Computed values

YReFe₂Si₂ (space group Cmmm, #65) by DFT-LDA => calculated bandgap 0.00 eV
bismuth oxytelluride (space group I4/mmm, #139) by revTPSS => calculated bandgap 0.00 eV
W₃GaN (space group Pm3̄m, #221), -3.6% strain applied along the [001] axis by r2SCAN+rVV10 => calculated bandgap 0.00 eV
Pb₂Ge₂C (space group Cm, #8) by GGA-PBE => calculated bandgap 0.00 eV
Sc2Nb2CN3 (space group R-3m) by WC => calculated bandgap 0.00 eV
Pt₄Co₂Ge₃ (space group Amm2, #38), +1% equibiaxial strain in (001) by GGA-PBE => calculated bandgap 0.00 eV
niobium monocarbide (space group Fm3̄m, #225), keeping the VC lattice by r²SCAN => calculated bandgap 0.00 eV [measured: unstrained NbC (NaCl type, Fm-3m): band gap 0 eV (a metal, no gap)]
HfTiSn₃S₅Se₅ (space group P3m1, #156), (0001)-plane biaxial strain: -2.25%, cell clamped out of plane by PBE0 => calculated bandgap 1.13 eV
1T-hafnium diselenide by GW (G0W0 from PBE) => calculated bandgap 0.96 eV [measured: band gap 1.13 eV (CdI2 type, indirect, optical absorption)]
SnGeSe₂ (space group R3̄m, #166), -1% equibiaxial strain in (0001) by DFT-LDA => calculated bandgap 0.00 eV
WMoS₂Te₂ (space group P6̄m2, #187) by LAK => calculated bandgap 0.00 eV
SrTi2GeO6 (space group P4/mmm), on the lattice of SrTi2SnO6 by DFT-LDA => calculated bandgap 1.84 eV